Calculated properties

- (0001)-oriented hexagonal NbSi₂ surface, 10.9 Å thick: DFT (LDA) (remark: doubtful: it includes the strain energy of another functional's geometry) E_surf 2.60 J m⁻²
- (112̄0)-oriented rhombohedral Cl1 F3 Sr2 surface [R3m], 4.2 Å thick: DFT-PBE mean NN distance 2.430 angstrom, film thickness measured between the outermost atomic centers 2.401 angstrom, minimum interatomic distance 2.309 angstrom